compound & space group & system & theory & remark & result \\
\hline
RbDyS2 & R-3m, rhombohedral & electron carriers & DFT-HSE06 & - & Seebeck coefficient at 900 K (doping 1e+18 per cm³) -672 μV/K; Seebeck coefficient at 900 K (doping 1e+19 per cm³) -474 μV/K; Seebeck coefficient at 900 K (doping 1e+20 per cm³) -279 μV/K; Seebeck coefficient at 900 K (doping 1e+21 per cm³) -112 μV/K \\
Ag2ZnSiTe4 & I-42m, tetragonal & holes & r²SCAN + spin-orbit coupling & The undoped crystal's own electrons and holes change the coefficient by 10 μV/K or more up to 10¹⁸ per cm³ at 600 K and up to 10¹⁹ at 900 K, and the second set's often at heavier doping and lower temperature too. Those values, of which some even have their sign reversed, hang on the gap, and on giving electrons and holes the same relaxation time. r2SCAN usually makes a gap too narrow. HSE06 gives these bands a gap of 0.75 eV & highest power factor over relaxation time (300 K) 10 ×10¹⁰ W/(m K² s); highest power factor over relaxation time (600 K) 29 ×10¹⁰ W/(m K² s); highest power factor over relaxation time (900 K) 48 ×10¹⁰ W/(m K² s) \\